{"compound": "am-InGaZnO4", "system": "In atom (bonded to 6 O at 2.12 to 2.59 Å), quenched sample no. 7, free of defects", "method": "r2SCAN with semicore states", "remark": "such values missed their lab check, which had only other elements; a learned potential made the glass", "quadrupole coupling C_Q of ¹¹⁵In [MHz]": -210}
{"compound": "α-Al2O3 (0001) (hydroxylated, bridging OH: 15.3 nm⁻²)", "system": "C atom (bonded to 3 H and C; one of 4 alike) of intact adsorbed Zr(NEtMe)4, θ = 0.73 nm⁻²", "method": "r2SCAN on r2SCAN+rVV10 geometries", "Bader charge of C (ground state) [e]": -0.05, "Bader charge of C (with the core hole, counting its charge) [e]": -1.13, "adsorbate's gain of Bader electrons with the core hole (which overstates the charge transfer)": 0.08, "range of the initial-state C 1s shifts over the like atoms (highest less lowest) [eV]": 0.18}
{"compound": "CF2-adsorbed α-quartz SiO2 (0001) surface, 9.7 geminal silanol groups/nm²", "system": "coverage 0.70 per nm², reacted: CHOF2 (with OH from the surface, on Si)", "method": "RPBE-D3//r2SCAN+rVV10", "remark": "the same calculation in r2SCAN+rVV10 missed its lab check; other products may be lower", "reactive adsorption energy from the gas (negative if exothermic) [eV]": -1.00}
{"compound": "diamond cubic Si", "space_group": "Fd-3m", "system": "F–O defect pair (F_i–O_i), charge 0, spin 1/2, about Cs symmetry, nucleus: O with 2 Si at 1.61 to 1.65 Å, part of the defect, 3.42 Å from the atom with the most spin", "method": "HSE06", "remark": "this charge is never the stable one", "principal ¹⁷O hyperfine value (smallest in size) [MHz]": -2.40, "principal ¹⁷O hyperfine value (middle in size) [MHz]": -2.51, "principal ¹⁷O hyperfine value (largest in size) [MHz]": -3.81, "core-polarization part of the isotropic ¹⁷O hyperfine coupling [MHz]": 0.29}
{"compound": "Pca2_1 ZrO2:(Y,Sc) with 3.12% Y and 3.12% Sc on the cation sublattice and 1.56% charge-compensating V_O on the O sublattice", "system": "stress-free, single Zr30YScO63 special quasirandom structure, lowest-barrier path found without constraints for polarization reversal in 32 formula units", "method": "r2SCAN+rVV10", "remark": "not checked against measurements", "switching barrier [meV per formula unit]": 27.6}
{"compound": "one Cr atom on suspended single-layer 1H-MoSe2 with one O substituting for Se on the upper side", "system": "as adsorbed, bottom-side approach", "method": "r2SCAN+rVV10", "remark": "this method missed its lab check", "height above the sheet's mid-plane [Å]": -3.32}
{"compound": "isolated neutral S–Rh atom pair", "system": "lowest-energy electronic solution found, classical scattering integral over the repulsive part of the pair potential, energy as ECM", "method": "scalar-relativistic PBE0", "remark": "not checked against measurements", "momentum-transfer cross section (at 100 eV) [Å²]": 3.61, "momentum-transfer cross section (at 300 eV) [Å²]": 2.31, "momentum-transfer cross section (at 1000 eV) [Å²]": 1.21, "momentum-transfer cross section (at 3000 eV) [Å²]": 0.588}
{"compound": "reaction Ru(EtCp)(dmpd)* → Ru(EtCp)* + dmpd* on Ru(0001) precovered with 1.3 dmpd per nm²", "system": "1.59 nm² cell, dmpd: 2,4-dimethylpentadienyl", "method": "rev-vdW-DF2", "remark": "this method missed its lab check on clean surfaces' barriers; any barrier to entering the layer is left out; only an estimate, as no saddle converged", "energy of the transition state relative to the gas-phase reactant [eV]": -0.09}
{"compound": "amorphous GaF3", "system": "reaction Ga* + 3 F* + CH4(g) → Ga vacancy + GaF2(CH3)(g) + HF(g) at a top Ga atom (originally bonded to 5 F), 1.39 nm² cell", "method": "ωB97M-V//r2SCAN+rVV10", "remark": "r2SCAN+rVV10 missed its lab check on which materials etch; one site of one small amorphous model", "overall reaction energy per atom removed [eV]": 3.46}
{"compound": "amorphous HfO2 with 6.7 OH/nm²", "system": "reaction Ru(tmm)(CO)3 → Ru(tmm)(CO)2* + CO (Ru(tmm)(CO)3 = tricarbonyl(trimethylenemethane)ruthenium) at a full inhibitor layer of acetic acid (bound by AcOH + OH* → C2H3O2* + H2O; 6.7 per nm²), less one molecule per cell,, 1.19 nm² surface unit cell, gas-phase pressure of 10 Pa", "method": "transition-state theory on r2SCAN+rVV10", "remark": "not checked against measurements; a surface atom is drawn up, over an unknown barrier; from a constrained structure, not a true saddle; one patch of a glass that a learned potential made; with estimated vibrations", "log10 of the prefactor of the reaction from the adsorbed state in s⁻¹ (250 °C)": 13.2, "log10 of the rate constant of the reaction from the adsorbed state in s⁻¹ (250 °C)": -32.9}
{"compound": "Σ51 (117)[1-10] symmetric tilt grain boundary in bcc W", "method": "r²SCAN", "remark": "this method missed its lab check", "grain boundary energy [J/m²]": 2.703, "excess volume per area [Å]": 0.32}
{"compound": "PH3 adsorbed on AlN(0001) with NH2 on 3/4 of the top Al atoms and NH3 on the remaining 1/4", "system": "non-dissociative adsorption, θ = 1.00 nm⁻²", "method": "ωB97M-V//r2SCAN+rVV10", "remark": "not checked against measurements; the slab has an unscreened polarization field", "adsorption energy (negative if bound) [eV]": -0.24}
{"compound": "amorphous indium gallium zinc oxide with an atomic ratio of In:Ga:Zn = 2:1:2", "system": "Zn atom (bonded to 4 O; 3.27 Å from the defect) at interstitial H (charge -1; as H on metal; nearest metals Zn at 1.5 Å, Zn at 1.9 Å, Zn at 2.3 Å, In at 2.7 Å and Zn at 3.3 Å)", "method": "LAK on r2SCAN geometries", "remark": "such values missed their lab check; a learned potential made the glass; usually not the lowest form at this charge; includes a lasting rearrangement of the glass", "quadrupole coupling C_Q of ⁶⁷Zn [MHz]": 17.5}
{"compound": "Si in place of one Ru atom 0.2 Å below the Ru/Si-terminated CsCl-type RuSi(110) surface", "method": "rev-vdW-DF2", "height of Si above the clean surface's top atoms [Å]": -0.19, "displacement of Si from the lattice site [Å]": 0.02, "distance from Si to the nearest Ru [Å]": 2.56, "distance from Si to the nearest Si [Å]": 2.58, "Bader charge of Si [e]": 0.21, "largest displacement of a host atom [Å]": 0.37}
{"compound": "amorphous In-Zn-O with In:Zn = 5:1", "system": "O atom (bonded to 4 In at 2.08 to 2.34 Å), quenched sample no. 2, free of defects", "method": "HSE06 on r2SCAN geometries", "remark": "such values missed their lab check; a learned potential made the glass", "quadrupole coupling C_Q of ¹⁷O [MHz]": 2.86}
{"compound": "missing O atom with F added, near the boundary of amorphous SiO2 on amorphous InGaZnO4", "system": "within non-crystalline SiO2, 5.6 Å from interface no. 1", "method": "HSE06", "remark": "one site in one model; not checked against measurements", "binding energy (positive if bound) relative to a free F atom (charge +1 before and after) [eV]": 6.93, "binding energy (positive if bound) relative to a free F atom (Fermi level at the VBM of amorphous InGaZnO4) [eV]": 3.47, "binding energy (positive if bound) relative to a free F atom (Fermi level at mid-gap of amorphous InGaZnO4) [eV]": 4.79, "binding energy (positive if bound) relative to a free F atom (Fermi level at the CBM of amorphous InGaZnO4) [eV]": 6.10}
{"compound": "amorphous In-Ga-Zn oxide (In:Ga:Zn = 4:2:3)", "system": "O atom (bonded to 4 In; 3.95 Å from the defect) at interstitial H (charge +1; as a hydroxyl; nearest metals Zn at 2.4 Å, Zn at 2.5 Å, Ga at 2.6 Å, In at 2.7 Å and In at 2.8 Å)", "method": "HSE06 on r2SCAN geometries", "remark": "such values missed their lab check; a learned potential made the glass", "quadrupole coupling C_Q of ¹⁷O [MHz]": -2.45}
{"compound": "Co", "space_group": "P63/mmc", "system": "interstitial N at the basal ⟨a⟩ edge dislocation, Burgers vector 1/3⟨11-20⟩, line along ⟨1-100⟩, glide plane (0001), one defect per 8.7 Å of line", "method": "RPBE", "distance from N to its nearest atom (in the bulk) [Å]": 1.86, "Löwdin charge of N (in the bulk) [e]": -0.92, "Hirshfeld moment of N (in the bulk) [μB]": 0.01}
{"compound": "wurtzite-phase ZnO(0001) hydroxylated to a coverage of 5.6 bridge-bonded OH per nm²", "system": "reaction Hf(NMe2)4 → Hf(NMe2)3* + NMe2* (with further changes of bonds; Hf(NMe2)4 = tetrakis(dimethylamido)hafnium), 1.08 nm² surface unit cell, gas-phase pressure of 10 Pa", "method": "transition-state theory on HSE06-D3(BJ)//r2SCAN+rVV10", "remark": "r2SCAN+rVV10 missed its lab check on sticking probabilities; crowded by its periodic images; includes a rearrangement of the surface; the polar slab has an unscreened field; the saddle may be that of another motion; with estimated vibrations", "Arrhenius activation energy of the reaction from the adsorbed state (250 °C) [eV]": 0.38, "log10 of the rate constant of the reaction from the adsorbed state in s⁻¹ (250 °C)": 8.7}
{"compound": "Si dangling bond with one Ge, one O and one Si neighbour near the interface of HfO2/SiO2 on (001)-oriented Si0.75Ge0.25 strained to Si", "system": "0.6 Å into the Si0.75Ge0.25 from interface 1, the upper (001) face of Si0.75Ge0.25 against SiO2, total charge 0, reaction: Si-F + H2O → Si-OH + HF", "method": "HSE06 + transition-state theory with a kT/h prefactor", "remark": "one path at one site in one model; more than one step, with one saddle converged; not checked against measurements", "log10 of the zero-point-corrected reverse rate per second (at 125 °C)": -4.8, "log10 of the zero-point-corrected reverse rate per second (at 400 °C)": 2.7}
{"compound": "gaseous S(OH)2", "system": "name: dihydroxosulfur", "method": "ωB97X-D3(BJ)", "S-O distance (center to ligand) [Å]": 1.638, "O-S-O angle [degrees]": 103}
{"compound": "surface reaction SiCl3I* → SiCl3* + I* on the Ni-terminated δ-Ni2Si(100) surface (axes b < a < c)", "method": "harmonic transition-state theory on r2SCAN+rVV10//rev-vdW-DF2", "remark": "the same calculation in rev-vdW-DF2 missed its lab check on barriers", "log10 of the forward rate constant in s⁻¹ (200 °C)": 7.0, "log10 of the forward rate constant in s⁻¹ (300 °C)": 8.1, "log10 of the forward rate constant in s⁻¹ (400 °C)": 8.8, "log10 of the backward rate constant in s⁻¹ (300 °C, per site at unit coverages)": -7.3, "log10 of the reaction probability per collision from the gas (300 °C)": 0.0}
{"compound": "gas-phase reaction [V(OEt)4]2 → 2 V(OEt)4", "method": "a collision-limit estimate on ωB97M-V//PBE0-D3(BJ)", "remark": "not checked against measurements; a ground state's spin is unsure", "log10 of an upper bound on the high-pressure rate constant in s⁻¹ (200 °C)": 9.0, "log10 of an upper bound on the high-pressure rate constant in s⁻¹ (300 °C)": 11.2, "log10 of an upper bound on the high-pressure rate constant in s⁻¹ (400 °C)": 12.7}
{"compound": "reaction of HF with Ge(SiH3)(OSiH3)3 in water to give GeF(OSiH3)3 and SiH4", "system": "undissociated species, c = 1 mol/L, pure H2O as implicit solvent only", "method": "LC-ωPBE-D3(BJ)/SMD//B3LYP-D4", "remark": "checked against only a few measurements; the continuum hydrates HF too weakly", "Gibbs energy of reaction at 25 °C [kJ/mol]": -30.9}
{"compound": "am-Ga2O3", "system": "metal with the most spin at an O vacancy holding one H (charge 0; with one electron trapped on metals)", "method": "LAK on r2SCAN geometries", "remark": "not checked against measurements; a learned potential made the glass; the isotropic part lacks core polarization; such forms are almost never the stable ones; some sites may ionize in a larger cell", "isotropic ⁶⁹Ga hyperfine coupling (mean over the 6 sites where it's bonded to 4 O) [MHz]": 2763}
{"compound": "ordered Ga0.125Al0.875N", "space_group": "Cm", "system": "Ru dopant on an Al site (RuAl), ordered compound, not a random alloy, Wyckoff site 4b, 4 × N at d_avg = 1.89 Å", "method": "HSE06", "remark": "less sure for a partly filled d or f shell; the host's gap may be too narrow", "transition level above valence band (+2/+1) [eV]": 0.78, "transition level below conduction band (+2/+1) [eV]": 4.45, "transition level above valence band (+1/0) [eV]": 2.72, "transition level below conduction band (+1/0) [eV]": 2.51, "transition level above valence band (0/-1) [eV]": 3.39, "transition level below conduction band (0/-1) [eV]": 1.84}
{"compound": "amorphous Ga-Zn-O with Ga:Zn = 1:2", "system": "O atom (of a hydroxyl; neighbours Zn at 1.93 Å (which has 4 O), Zn at 2.00 Å (4 O); H at 0.973 Å; 0.97 Å from the defect) at interstitial H (charge -1; as a hydroxyl; nearest metals Zn at 2.5 Å, Zn at 2.7 Å, Zn at 2.8 Å, Ga at 2.9 Å and Ga at 3.0 Å)", "method": "r²SCAN", "remark": "such values missed their lab check; a learned potential made the glass; it may ionize in a larger cell; metals trap two of the electrons, and in HSE06 such forms are almost never as stable as charge +1; the sign means little, as η is near 1", "quadrupole coupling C_Q of ¹⁷O [MHz]": 6.61, "field-gradient asymmetry η": 0.97}
{"compound": "amorphous indium gallium zinc oxide with an atomic ratio of In:Ga:Zn = 2:1:1", "system": "Ga atom (bonded to 5 O; 3.89 Å from the defect) at an O vacancy (charge +2; the missing O was bonded to 4 In; nearest metals In at 2.1 Å, In at 2.2 Å, In at 2.6 Å, In at 2.9 Å and In at 3.5 Å)", "method": "HSE06 on r2SCAN geometries", "remark": "such values missed their lab check; a learned potential made the glass", "quadrupole coupling C_Q of ⁷¹Ga [MHz]": 3.1}
{"compound": "the aqueous cleavage of the Si-C bond of Si(OH)3-CH2SiH3 (a cluster model of SiC or SiCO) by F⁻", "system": "4 further explicit waters, etchant at 1 mol/L, associative path", "method": "ωB97M-V/SMD//B3LYP-D4", "remark": "this method missed its lab check", "electronic energy of the reactant complex relative to the separated reactants [kJ/mol]": -62.6, "electronic energy of the first transition state relative to the separated reactants (Si-F forms) [kJ/mol]": -19.8, "electronic energy of the intermediate relative to the separated reactants (adduct) [kJ/mol]": -39.9, "electronic energy of the second transition state relative to the separated reactants (Si-C breaks and H transfer) [kJ/mol]": 73.9, "electronic energy of the product complex relative to the separated reactants [kJ/mol]": -124.0}
{"compound": "splitting of surface-bound N2H4 into 2 surface-bound NH2 fragments on molybdenum(110) with a pre-existing bromine coverage of 3.6 atoms per nm²", "system": "simulation cell of 1.12 nm² in the surface plane", "method": "r2SCAN+rVV10//rev-vdW-DF2", "remark": "not checked against measurements", "reaction energy (each species adsorbed separately) [eV]": -2.69}
{"compound": "Al/Al(111), single adatom at a B-type step with alternating Al and Sb edge atoms", "method": "PBEsol", "remark": "the same calculation in r2SCAN+rVV10 missed its lab check on barriers; the added element's arrangement is assumed", "hopping barrier on the upper terrace [eV]": 0.070}
{"compound": "gas-phase dissociative ionization e⁻ + SnMe2(iPr) → SnMe2 + iPr⁺ + 2 e⁻", "method": "ωB97M-V//ωB97X-D3(BJ)", "remark": "not checked against measurements", "thermochemical threshold energy at 0 K [eV]": 8.57}